Calculated properties

| Crystal | Symmetry | Theory | Spectral reflectance R(λ) at 450 nm [%] | Spectral reflectance R(λ) at 550 nm [%] | Spectral reflectance R(λ) at 633 nm [%] | Spectral reflectance R(λ) at 650 nm [%] |
|---|---|---|---|---|---|---|
| BaRhSn4 | Cmcm, #63 | DFT-r2SCAN | 57 | 60 | 62 | 63 |
| SrMgGe | P4/nmm | DFT-r2SCAN | 56 | 52 | 47 | 47 |
| Ca2Ir3GaGe4 | P-4m2, #115 | DFT-r2SCAN | 49 | 47 | 60 | 62 |
| Ba2IrN2 | I4/mmm, #139 | DFT-r2SCAN | 29 | 22 | 20 | 19 |
| MgAgAu2 | Fm-3m, #225 | DFT-r2SCAN | 83 | 82 | 83 | 84 |
| SrRh4As2 | P42/mnm, #136 | DFT-r2SCAN | 57 | 64 | 65 | 65 |
| LaSc2S4 | Cmcm, #63 | DFT-r2SCAN | 22 | 17 | 13 | 12 |
| Ca3Ta3NbN8 | R-3m, #166 | DFT-r2SCAN | 31 | 28 | 18 | 17 |
| Y4Ru2Zn | R-3m, #166 | DFT-r2SCAN | 50 | 53 | 55 | 54 |
| ScMg2Ir | Cmcm, #63 | DFT-r2SCAN | 47 | 43 | 51 | 51 |
| SrPt2ZnAl | I-4m2, #119 | DFT-r2SCAN | 49 | 56 | 64 | 63 |
| CmPd3 | Pm-3m, #221 | DFT-r2SCAN | 51 | 42 | 36 | 36 |
| CrSbS2 | R-3m, #166 | DFT-r2SCAN | 44 | 41 | 41 | 41 |
| Nb4Ge2CN | P-3m1, #164 | DFT-r2SCAN | 53 | 53 | 60 | 62 |
| CaSnBi | Cmcm | r2SCAN+rVV10 | 66 | 66 | 69 | 69 |
| Fe2AlSi | Pm-3m, #221 | DFT-r2SCAN | 41 | 49 | 46 | 45 |
| NbV5Sb2 | P-4m2 | DFT-r2SCAN | 59 | 60 | 62 | 62 |
| ScNbAs | Pnma | DFT-r2SCAN | 45 | 50 | 53 | 52 |
| Sc4Pt3In | P4/mmm, #123 | DFT-r2SCAN | 27 | 32 | 49 | 52 |
| Rb2UPuSe6 | Fm-3m | r2SCAN+rVV10 | 26 | 22 | 20 | 20 |
| BaPtGeSi2 | I4mm | DFT-r2SCAN | 48 | 45 | 48 | 50 |
| Sr2CaRh4Sb3 | P-4m2, #115 | DFT-r2SCAN | 41 | 48 | 51 | 51 |
| 1T-TaSe2 | P-3m1, #164 | r2SCAN+rVV10 | 21 | 37 | 49 | 51 |
| Sc3PdCu8 | P3m1 | DFT-r2SCAN | 51 | 51 | 55 | 55 |